With r²SCAN, we obtain for RhCu₂SrN₃ (space group Pm, #6) a formation energy per atom of -0.24 eV per atom.
With r2SCAN+rVV10, we obtain for SnZn₂Sb₂Te (space group R3m, #160) a formation energy per atom of -0.18 eV per atom.
With r²SCAN, we obtain for Sr₂Ge₂Si (space group C2/c, #15) a formation energy per atom of -0.59 eV per atom.
Calculations on HgLi₂SiTe₄ (space group I4̄2m, #121) with r2SCAN+rVV10 yield a formation energy per atom of -0.51 eV per atom.
Calculations on InPd₁₄Te (space group P4/mmm, #123) with r²SCAN yield a formation energy per atom of -0.19 eV per atom.
With r²SCAN, we obtain for K2Co2O3 (space group C2/m) a formation energy per atom of -1.25 eV per atom.
With r2SCAN+rVV10, we obtain for TiY₂O₅ (space group P2₁/m, #11) a formation energy per atom of -3.78 eV per atom.
With r²SCAN, we obtain for Cu₃CrW₂ (space group P1, #1) a formation energy per atom of 0.09 eV per atom.